{"formula": "tetragonal YAgF4", "sg": "P4/mmm", "case": "mobile electrons", "xc": "r2SCAN + SOC", "Seebeck coefficient at 900 K and a carrier concentration of 1e+18 cm⁻³ [μV K⁻¹]": -566, "Seebeck coefficient at 900 K and a carrier concentration of 1e+19 cm⁻³ [μV K⁻¹]": -369, "Seebeck coefficient at 900 K and a carrier concentration of 1e+20 cm⁻³ [μV K⁻¹]": -182}
{"formula": "trigonal InGa3N4", "sg": "P3m1", "case": "positive charge carriers (holes)", "xc": "r2SCAN + SOC", "remark": "The undoped crystal's own electrons and holes change the coefficient by 10 μV/K or more up to 10¹⁸ per cm³ at 900 K, and the second set's often at heavier doping and lower temperature too. Those values hang on the gap, and on giving electrons and holes the same relaxation time. r2SCAN usually makes a gap too narrow. HSE06 gives these bands a gap of 1.85 eV", "Seebeck coefficient at 900 K and a carrier concentration of 1e+18 cm⁻³ [μV K⁻¹]": 660, "Seebeck coefficient at 900 K and a carrier concentration of 1e+19 cm⁻³ [μV K⁻¹]": 525, "Seebeck coefficient at 900 K and a carrier concentration of 1e+20 cm⁻³ [μV K⁻¹]": 327, "Seebeck coefficient at 900 K and a carrier concentration of 1e+21 cm⁻³ [μV K⁻¹]": 131}
{"formula": "rhombohedral magnesium sulfide", "sg": "R3m", "case": "positive charge carriers (holes)", "xc": "r2SCAN + SOC", "Seebeck coefficient at 900 K and a carrier concentration of 1e+18 cm⁻³ [μV K⁻¹]": 827, "Seebeck coefficient at 900 K and a carrier concentration of 1e+19 cm⁻³ [μV K⁻¹]": 629, "Seebeck coefficient at 900 K and a carrier concentration of 1e+20 cm⁻³ [μV K⁻¹]": 432, "Seebeck coefficient at 900 K and a carrier concentration of 1e+21 cm⁻³ [μV K⁻¹]": 244}
{"formula": "orthorhombic Sr4N2S", "sg": "Cmcm", "case": "positive charge carriers (holes)", "xc": "r2SCAN + SOC", "remark": "The undoped crystal's own electrons and holes change the coefficient by 10 μV/K or more up to 10¹⁹ per cm³ at 900 K, and the second set's often at heavier doping and lower temperature too. Those values, of which some even have their sign reversed, hang on the gap, and on giving electrons and holes the same relaxation time. r2SCAN usually makes a gap too narrow. HSE06 gives these bands a gap of 1.32 eV", "Seebeck coefficient at 900 K and a carrier concentration of 1e+18 cm⁻³ [μV K⁻¹]": -64, "Seebeck coefficient at 900 K and a carrier concentration of 1e+19 cm⁻³ [μV K⁻¹]": 515, "Seebeck coefficient at 900 K and a carrier concentration of 1e+20 cm⁻³ [μV K⁻¹]": 348, "Seebeck coefficient at 900 K and a carrier concentration of 1e+21 cm⁻³ [μV K⁻¹]": 169}
{"formula": "hexagonal yttrium oxide", "sg": "P-3m1", "case": "positive charge carriers (holes)", "xc": "r2SCAN + SOC", "Seebeck coefficient at 900 K and a carrier concentration of 1e+18 cm⁻³ [μV K⁻¹]": 796, "Seebeck coefficient at 900 K and a carrier concentration of 1e+19 cm⁻³ [μV K⁻¹]": 598, "Seebeck coefficient at 900 K and a carrier concentration of 1e+20 cm⁻³ [μV K⁻¹]": 404, "Seebeck coefficient at 900 K and a carrier concentration of 1e+21 cm⁻³ [μV K⁻¹]": 232}
{"formula": "rhombohedral barium zirconium borate", "sg": "R-3c", "case": "positive charge carriers (holes)", "xc": "HSE06 + SOC", "Seebeck coefficient at 900 K and a carrier concentration of 1e+18 cm⁻³ [μV K⁻¹]": 774, "Seebeck coefficient at 900 K and a carrier concentration of 1e+19 cm⁻³ [μV K⁻¹]": 576, "Seebeck coefficient at 900 K and a carrier concentration of 1e+20 cm⁻³ [μV K⁻¹]": 378, "Seebeck coefficient at 900 K and a carrier concentration of 1e+21 cm⁻³ [μV K⁻¹]": 186}
{"formula": "InAlO3", "sg": "Pnma", "case": "holes", "xc": "HSE06 + SOC", "Seebeck coefficient at 900 K and a carrier concentration of 1e+18 cm⁻³ [μV K⁻¹]": 870, "Seebeck coefficient at 900 K and a carrier concentration of 1e+19 cm⁻³ [μV K⁻¹]": 672, "Seebeck coefficient at 900 K and a carrier concentration of 1e+20 cm⁻³ [μV K⁻¹]": 474, "Seebeck coefficient at 900 K and a carrier concentration of 1e+21 cm⁻³ [μV K⁻¹]": 278}
{"formula": "orthorhombic bismuth metasilicate", "sg": "Cmc21", "case": "positive charge carriers (holes)", "xc": "HSE06 + SOC", "Seebeck coefficient at 900 K and a carrier concentration of 1e+18 cm⁻³ [μV K⁻¹]": 753, "Seebeck coefficient at 900 K and a carrier concentration of 1e+19 cm⁻³ [μV K⁻¹]": 555, "Seebeck coefficient at 900 K and a carrier concentration of 1e+20 cm⁻³ [μV K⁻¹]": 358, "Seebeck coefficient at 900 K and a carrier concentration of 1e+21 cm⁻³ [μV K⁻¹]": 174}
{"formula": "tetragonal Mg2TiIr5B2", "sg": "P4/mbm", "case": "mobile electrons", "xc": "r2SCAN + SOC", "remark": "The undoped crystal's own electrons and holes change the coefficient by 10 μV/K or more up to 10²¹ per cm³ at 300 K, up to 10²¹ at 600 K and up to 10²¹ at 900 K, and the second set's often at heavier doping and lower temperature too. Those values, of which some even have their sign reversed, hang on the overlap, and on giving electrons and holes the same relaxation time. r2SCAN can close a real gap", "Seebeck coefficient at 900 K and a carrier concentration of 1e+18 cm⁻³ [μV K⁻¹]": 16, "Seebeck coefficient at 900 K and a carrier concentration of 1e+19 cm⁻³ [μV K⁻¹]": 16, "Seebeck coefficient at 900 K and a carrier concentration of 1e+20 cm⁻³ [μV K⁻¹]": 16, "Seebeck coefficient at 900 K and a carrier concentration of 1e+21 cm⁻³ [μV K⁻¹]": 16}
{"formula": "trigonal BaCa2Te3", "sg": "P-3m1", "case": "positive charge carriers (holes)", "xc": "r2SCAN + SOC", "Seebeck coefficient at 900 K and a carrier concentration of 1e+18 cm⁻³ [μV K⁻¹]": 599, "Seebeck coefficient at 900 K and a carrier concentration of 1e+19 cm⁻³ [μV K⁻¹]": 402, "Seebeck coefficient at 900 K and a carrier concentration of 1e+20 cm⁻³ [μV K⁻¹]": 213, "Seebeck coefficient at 900 K and a carrier concentration of 1e+21 cm⁻³ [μV K⁻¹]": 64}
{"formula": "orthorhombic DySBr", "sg": "Pmmn", "case": "positive charge carriers (holes)", "xc": "HSE06", "Seebeck coefficient at 900 K and a carrier concentration of 1e+18 cm⁻³ [μV K⁻¹]": 673, "Seebeck coefficient at 900 K and a carrier concentration of 1e+19 cm⁻³ [μV K⁻¹]": 475, "Seebeck coefficient at 900 K and a carrier concentration of 1e+20 cm⁻³ [μV K⁻¹]": 283, "Seebeck coefficient at 900 K and a carrier concentration of 1e+21 cm⁻³ [μV K⁻¹]": 135}
{"formula": "tetragonal Rh2TeO6", "sg": "P42/mnm", "case": "mobile electrons", "xc": "HSE06 + SOC", "Seebeck coefficient at 900 K and a carrier concentration of 1e+18 cm⁻³ [μV K⁻¹]": -712, "Seebeck coefficient at 900 K and a carrier concentration of 1e+19 cm⁻³ [μV K⁻¹]": -516, "Seebeck coefficient at 900 K and a carrier concentration of 1e+20 cm⁻³ [μV K⁻¹]": -318, "Seebeck coefficient at 900 K and a carrier concentration of 1e+21 cm⁻³ [μV K⁻¹]": -131}